Simulation summary

Formula, Space group, Case, Method, Volume per atom [Å^3/atom]
AlB₂N₂P, "P3m1, #156", -, MACE-MPA-0 (machine-learned potential), 9.4
LaNiSi, "I4₁md, #109", -2% biaxial strain in the (001) plane, MACE-MPA-0 (machine-learned potential), 20.2